Computed values

According to rev-vdW-DF2//r2SCAN+rVV10, SiMe3Cl adsorbed on bare monoclinic ZrO2(-111) (coverage 0.75 per nm², intact) (remark: not checked against measurements; at best metastable, as a reacted form is lower in r2SCAN+rVV10) has an adsorption energy E_ads (negative = exothermic) of -0.69 eV.
At the harmonic transition-state theory on rev-vdW-DF2 level, Ti(NH3)F4(a) → TiF4(a) + NH3(a), TiN(100), N/Ti termination (remark: this method missed its lab check on barriers; a lower minimum than the products' lies just after the saddle) shows a log10(k_rev/s⁻¹) at 300 °C, per site at unit coverages of 4.8.
According to r2SCAN+rVV10, the reaction C3H9Si* + H2 → C3H10Si + H* at a full inhibitor layer of (dimethylamino)trimethylsilane (bound by SiMe3(NMe2) + H* → SiC3H9* + C2H7N; 2.0 per nm²) on OH/NH-covered β-Si3N4(0001), with 6.0 OH nm⁻² and 6.0 NH nm⁻² (1.50 nm² cell) (remark: the slab has a lower form) has an interatomic distance across the newly formed H–O bond in the relaxed product of 0.97 Å.
According to binary-encounter-Bethe (BEB) theory on Hartree-Fock orbitals with an ωB97M-V threshold, gaseous Ga(NMe2)3 (name: tris(dimethylamido)gallium) (remark: not checked against measurements) has a total cross section for ionization by electron impact at 8 eV of 0.104 Å², a total cross section for ionization by electron impact at 10 eV of 0.941 Å², a total cross section for ionization by electron impact at 12 eV of 1.94 Å², a total cross section for ionization by electron impact at 15 eV of 3.98 Å², a total cross section for ionization by electron impact at 20 eV of 9.30 Å² and a total cross section for ionization by electron impact at 30 eV of 17.5 Å².
According to CCSD(T)-corrected RPA+rSE//r2SCAN+rVV10, HCl on 4H-SiC(0001) terminated by one H atom per surface Si atom (coverage 1.02 per nm², intact) (remark: not checked against measurements) has an adsorption energy E_ads (negative = exothermic) of -0.10 eV.
At the a collision-limit estimate on ωB97M-V//PBE0-D3(BJ) with Lindemann falloff level, the gas-phase reaction Al(CH3CH(CH3)O)(C2H5)2 → Al(CH3CH(CH3)O)(C2H5)(CH2) + CH3 (remark: not checked against measurements) shows a log10 of the upper-bound first-order rate constant (s⁻¹) at 300 °C under 100 Pa of N2 of -12.5.
At the r2SCAN + T-matrix and Boltzmann transport level, Ti on Zn's site in ZnInGaO4 in R3m (ordered model, charge +2, no free-carrier scattering, 1e20 defects/cm³) (remark: this method missed its lab check on dopants that give free carriers; the real, disordered material conducts heat much less well) shows a mean inverse phonon lifetime at 0.5 THz from the defect mass difference alone of 0.00037 ns⁻¹, a mean inverse phonon lifetime at 1 THz from the defect mass difference alone of 0.0062 ns⁻¹, a mean inverse phonon lifetime at 1.5 THz from the defect mass difference alone of 0.034 ns⁻¹, a mean inverse phonon lifetime at 2 THz from the defect mass difference alone of 0.14 ns⁻¹, a mean inverse phonon lifetime at 3 THz from the defect mass difference alone of 1.9 ns⁻¹ and a mean inverse phonon lifetime at 4 THz from the defect mass difference alone of 6.0 ns⁻¹.
At the transition-state theory on ωB97M-V//r2SCAN+rVV10 level, the reaction Mg(C5H5)2(g) + H* → MgC5H5* + C5H6(g) (exchange with a surface group; the molecule's C atom bonds to the surface group's H atom, and the rest of the molecule stays on the surface) at a surface P atom on H-covered GaP(001)-2×2 (one H on each dimer, 1.18 nm² cell) (remark: not checked against measurements) shows a log10(k/s⁻¹) from the adsorbed state at 400 °C of 2.7, a log10(k/s⁻¹) from the adsorbed state at 550 °C of 4.6 and a log10(k/s⁻¹) from the adsorbed state at 700 °C of 5.9.